Simulation summary

[GGA-PBEsol] Cu in Fm-3m, Ga on Cu's site (remark: this method missed its lab check): isotropic elastic dipole (positive for lattice expansion) = 3.0 eV
[HSE06 on r²SCAN geometries] amorphous InGaZnO_x (In/Ga/Zn molar ratio 3/1/2), Ga atom (bonded to 5 O; 3.88 Å from the defect) at interstitial H (charge +1; as a hydroxyl; nearest metals Zn at 2.4 Å, In at 2.7 Å, In at 2.7 Å, In at 2.7 Å and Ga at 3.4 Å) (remark: such values missed their lab check; a learned potential made the glass): C_Q(⁷¹Ga) = -15.4 MHz
[PW6B95-D3(BJ)//ωB97X-D3(BJ)] reactant complex of the gas-phase reaction HN(CH3)2 + Si(OCH3)(OSiH3)3 → CH3OH + Si(OSiH3)3(N(CH3)2), singlet; second reactant: a molecular model of a methoxy group; surface modeled: silica (remark: not checked against measurements): 298 K enthalpy referenced to the isolated reactants = -28.9 kJ/mol
[GGA-PBEsol] wurtzite-structure Al0.75Sc0.25N with 6.25% cation-site occupancy by silicon and 2.08% charge-compensating metal-site vacancies, (0001) epitaxial film, 0% biaxial strain, alloy modeled by one Al32Sc12Si3N48 SQS (remark: the same calculation in r2SCAN+rVV10 missed its lab check): optical dielectric constant normal to the c-axis = 5.21, ε∞,∥ = 5.49
[r²SCAN+rVV10] fluorinated monoclinic HfO2(001), with 7.6 bridging F per nm², C atom (bonded to 3 H and O) of intact adsorbed MeOH, coverage 0.95 per nm² (remark: one of several forms of this termination; the surface is metastable, as it has a lower form): d_min(C–H) = 1.08 Å, largest bonded C–H distance = 1.09 Å, d(C–O) = 1.44 Å, z − z(top heavy atom of the adsorbate-free surface) = 1.8 Å
[LAK on r²SCAN geometries] InGaZnO4:Ti (R3m) at a doping concentration of 7.7×10²⁰ cm⁻³ (6.25% of In replaced), host crystal with unmixed Ga and Zn layers at its undoped r2SCAN lattice constants, regularly spaced neutral dopants, without spin-orbit effects (remark: not checked against measurements; dopant states pin the Fermi level, so the carrier count is an estimate): rigid-band Fermi level above the CBM of the pristine host at the same electron density = 0.902 eV, DOS(EF) of the pristine host under equivalent rigid-band electron doping = 1.4e+21 per eV per cm³
[r²SCAN] an O vacancy near the interface of SiO2 on Si(110), 0.6 Å into the amorphous SiO2 from interface 2, at a site bonded to 2 Si, Fermi level at the VBM of Si, against O2 molecules (remark: one site in one model; not converged with the cell's size; not checked against measurements): formation energy (q = +2) = 7.49 eV
[ωB97M-V//PBE0-D3(BJ)] gas-phase reaction Pt(dmae)2 → Pt(dmae) + dmae, dmae: 2-dimethylaminoethoxo (remark: not checked against measurements; unsure, as CCSD(T) disagrees): bond dissociation energy at 298 K (as an enthalpy) = 512.7 kJ/mol, ΔrG (298 K, 1 bar) = 437 kJ/mol, ΔrG (500 K, 1 bar) = 384 kJ/mol, ΔrG (700 K, 1 bar) = 332 kJ/mol
[transition-state theory on r²SCAN+rVV10] a-Al2O3 with 7.2 F/nm², ligand transfer F* + HCl → Cl* + HF, which hands Cl to a top Al atom (originally bonded to 2 O and 2 F), 1.11 nm² supercell (remark: this method missed its lab check on barriers; a lower path may exist; one patch of a glass that a learned potential made; the barrier may be largely the molecule's release from another site; the products lie above the transition state; the surface is metastable, as it has a lower form): common logarithm of the reaction frequency per free site in s⁻¹ at 150 °C, gas supplied at 1 Torr = 1.1, common logarithm of the reaction frequency per free site in s⁻¹ at 250 °C, gas supplied at 1 Torr = 1.4, common logarithm of the reaction frequency per free site in s⁻¹ at 350 °C, gas supplied at 1 Torr = 1.6, log10 of the rate coefficient in s⁻¹ for crossing the activation barrier from the adsorbed state, 150 °C = 4.4, log10 of the rate coefficient in s⁻¹ for crossing the activation barrier from the adsorbed state, 250 °C = 5.9, log10 of the rate coefficient in s⁻¹ for crossing the activation barrier from the adsorbed state, 350 °C = 7.0
[transition-state theory on r²SCAN+rVV10] W(110), with half a layer of O in threefold hollows (2×1), tetrakis(dimethylamido)hafnium adsorbed, 1.13 nm² cell, gas at 10 Pa (remark: not checked against measurements; the adsorbed molecule has a nearly broken bond): log10 of the equilibrium fractional coverage by the intact molecule at 250 °C, ignoring reactions = 0.0
[r²SCAN+SOC + Boltzmann transport with a constant relaxation time] PtIn in C2/m, r2SCAN structure, axes b < c < a (remark: the same calculation in r2SCAN missed its lab check on Hall coefficients for a constant mean free path; so anisotropic that a polycrystal's value can lie far from the mean): ordinary ⟨RH⟩ (295 K, B → 0, orientation average) = 2.10 ×10⁻¹⁰ m³/C
[transition-state theory on HSE06-D3(BJ)//r²SCAN+rVV10 with a ωB97M-V cluster correction] otherwise hydrogen-covered silicon (110) surface, reaction GeH4(g) → GeH3* + H* (dissociative adsorption) at two bonded surface atoms (bare Ge and bare Ge), 1.25 nm² supercell (remark: r2SCAN+rVV10 missed its lab check on barriers): lg(k/s⁻¹), adsorbed state → TS, at 800 °C = 8.0, lg(k/s⁻¹), adsorbed state → TS, at 1000 °C = 8.7
[transition-state theory on ωB97M-V//r²SCAN+rVV10] NH2/NH-terminated amorphous Si3N4 (4.3 NH2/nm², 4.3 NH/nm²), reaction N-H* + HfI4 → N-HfI3* + HI at a full inhibitor layer of acetic acid (bound by AcOH + NH2* → C2H3O2* + NH3; 4.3 per nm²), less one molecule per cell,, 1.16 nm² surface unit cell, gas-phase pressure of 10 Pa (remark: not checked against measurements; its edge-sharing tetrahedra may be unusually reactive; one patch of a glass that a learned potential made; the slab has a lower form; with estimated vibrations): Arrhenius activation energy of the reaction from the adsorbed state at 250 °C = 1.81 eV, decadic logarithm of the rate coefficient in s⁻¹ for reaction out of the adsorbed state at 250 °C = -4.3, log10 γ (γ = reaction probability per collision) at 250 °C = -1.1
[r²SCAN] O1 Zn1, Sb atom occupying a Zn lattice site (SbZn), charge state +3: Sb off-centering distance d_off = 0.06 Å
[r²SCAN] tetragonal (P42/nmc) HfO2 with Sc on 6.25% of the cation sites and W on 3.12% of the cation sites, stress-free, one quasi-random Hf29Sc2WO64 cell (remark: not checked against measurements; the tetragonal cell is distorted, and is tetragonal only on average): shortest pseudocubic lattice parameter = 5.073 Å, intermediate-length cell edge in the pseudocubic setting = 5.075 Å, maximum pseudocubic lattice parameter = 5.218 Å
[RPBE on r²SCAN geometries] added Rh atom in a-Cu50Zr50, optimized from starting points in the largest free-volume pockets, avg. over sites (remark: not checked against measurements; a learned potential made the glass; other atoms move most in some hops): saddle-point energy of the lowest-barrier hop relative to bulk Rh = -0.38 eV
[optB88-vdW//rev-vdW-DF2] reaction Ti(CH3CH(CH3)O)4* + H* → Ti(CH3CH(CH3)O)3* + CH3CH(CH3)OH* on Al-terminated γ-TiAl(110) (remark: the same calculation in rev-vdW-DF2 missed its lab check): transition-state energy relative to the separately adsorbed reactants = 2.23 eV
[optB88-vdW//rev-vdW-DF2] the reaction Ru(PF2)2* → Ru(PF2)* + PF2* on Ru(0001) (remark: the same calculation in rev-vdW-DF2 missed its lab check; the saddle has no imaginary mode on a rigid slab): reaction barrier measured from the adsorbed reactant = 0.25 eV
[RPBE//rev-vdW-DF2] reaction Rh(C2H4)(Cp)* → Rh(C2H4)* + (Cp)* on Rh(211) (remark: this method puts whole depositions too far uphill): energy of reaction with all species adsorbed separately = -0.88 eV
[rev-vdW-DF2] reaction Ir(acac)3(g) + 24 H2O(g) → Ir(s) + 15 CO2(g) + 69/2 H2(g), acac: acetylacetonate (remark: this method missed its lab check, putting depositions too far uphill): electronic energy of reaction = 12.47 eV, ΔrG at 200 °C, pi = 1 bar for every gas = -7.05 eV, ΔrG at 300 °C, pi = 1 bar for every gas = -9.79 eV, ΔrG at 400 °C, pi = 1 bar for every gas = -12.63 eV
[r²SCAN] low-density a-InGaZnO4 (ρ = 4.75 g/cm³), O atom (bonded to 2 Ga and 1 Zn at 1.82 to 2.00 Å), pristine structure from quench run 7 (remark: such values missed their lab check; a learned potential made the glass; the sign means little, as η is near 1): ¹⁷O C_Q = -4.40 MHz, asymmetry parameter η of the electric field gradient tensor = 0.92
[HSE06] 4H-SiC in P63mc, Ni interstitial (Ni_{i}) (remark: a lower state may be missing; less sure for a partly filled d or f shell; the host's gap may be too narrow; this method missed its lab check): (+/2+) charge transition level above the VBM = 0.42 eV, (+/2+) charge transition level below the CBM = 2.72 eV, (0/+) charge transition level above the VBM = 0.68 eV, (0/+) charge transition level below the CBM = 2.46 eV
[r²SCAN] Cr-substituted wurtzite AlN (4.17% cation-site substitution), zero pressure, one Al46Cr2N48 SQS, single-domain state (remark: the same calculation in r2SCAN+rVV10 missed its lab check): piezoelectric charge coefficient (d33) = 5.8 pm/V, piezoelectric charge coefficient (d31) = -2.3 pm/V, piezoelectric charge coefficient (d15) = -2.1 pm/V, piezoelectric strain coefficient d33,f of a laterally clamped film, along c = 4.40 pm/V
[ωB97M-V/C-PCM//B3LYP-D4] aqueous cleavage of the Si-O bond of Si(CH2SiH3)(OH)2-OSiH3 (a cluster model of a low-k film or a silane's monolayer) by water, associative route in pure H₂O, 3 explicit waters in addition to the reactants (remark: this method missed its lab check; the change with temperature is unreliable): lg(k/s⁻¹) per bond from Eyring theory in pure H2O at 80 °C = -4.8, lg(k/s⁻¹) per bond from Eyring theory in pure H2O at 160 °C = -3.4
[GGA-PBEsol] Au in Fm-3m, Ti on Au's site (remark: this method missed its lab check): ΔE^f (hydrostatic, ΔV/V0 = -1.5%) = -23 meV, ΔE^f (hydrostatic, ΔV/V0 = +1.5%) = 21 meV, formation energy relative to the unstrained crystal at -2% biaxial strain in the (111) plane = -83 meV, formation energy relative to the unstrained crystal at +2% biaxial strain in the (111) plane = -33 meV, ΔE^f (σ ∥ [100], ε = -1%) = -6 meV, ΔE^f (σ ∥ [100], ε = +1%) = -4 meV
[transition-state theory on r²SCAN+rVV10] single ruthenium adatom on a bare MgO(100) surface (remark: this method missed its lab check on barriers; assumes that the spin changes freely along the path): jump rate per path along the easiest diffusion direction at 25 °C = 1.4e+07 s⁻¹, jump rate per path along the easiest diffusion direction at 100 °C = 1.5e+08 s⁻¹, jump rate per path along the easiest diffusion direction at 250 °C = 2.4e+09 s⁻¹, jump rate per path along the easiest diffusion direction at 400 °C = 1.1e+10 s⁻¹
[CCSD(T)//ωB97X-D3(BJ)] the gas-phase dissociative ionization e⁻ + Re(O)H → ReO⁺ + H + 2 e⁻ (remark: not checked against measurements; some of this molecule's thresholds have a large triples correction; a ground state's spin is unsure): 0 K thermochemical threshold energy = 11.69 eV
[r²SCAN] cubic TaN, r2SCAN-relaxed structure (remark: the lattice has imaginary phonons at 295 K in one or more functionals): mean Fermi velocity vF = 11.4 ×10⁵ m/s
[r²SCAN on r²SCAN+rVV10 geometries] bare TiSi2 (001) substrate (C54 phase), surface Ti atom (bonded to H and 8 Si; level with the adsorbate-free surface's top heavy atom) beside reacted Ta(NtBu)(NEt2)3 (split into C12H29N3Ta (on Si and Ti) and C4H10N (on Si and Ti)), θ = 0.64 nm⁻² (remark: the thin slab distorts; the surface is metastable, as it has a lower form; other products may be lower): initial-state Bader charge of Ti (no core hole) = 1.25 e, Ti Bader charge (core-hole state, incl. hole charge) = 0.84 e
[PBEsol on r²SCAN geometries] added Zn atom in a-ZrO2, +2 charge state, average over supercells (remark: not checked against measurements; a learned potential made the glass): barrier to diffuse 10 Å from its lowest-energy site = 2.63 eV
[rev-vdW-DF2] Ni substituting for one Co atom at a depth of 3.0 Å in Co/Si-terminated CoSi(100): height h of Ni above the top atoms of the bare surface = -3.03 Å, off-site relaxation distance of nickel = 0.03 Å, nearest-neighbor Ni–Si distance = 2.34 Å, nearest-neighbor Ni–Co distance = 2.66 Å, Bader charge on Ni = -0.39 e, maximum relaxation distance of any host atom = 0.07 Å
[r²SCAN molecular dynamics] graphite(0001), one impact of a neutral 56 eV Ar atom, incident along the normal, on a line that passes 0.70 Å from C at the top and 0.72 Å from C at the top, slab at 0 K (remark: the total energy wasn't well conserved; the whole top sheet rose, which only so small a cell allows; one trajectory, not a mean): residual kinetic energy of the retained atoms when the run ends at 702 fs = 23.55 eV, potential energy change at the end of the simulation (702 fs) = 15.90 eV, energy extracted by the damping forces emulating the rest of the solid over the whole 702 fs run = 18.53 eV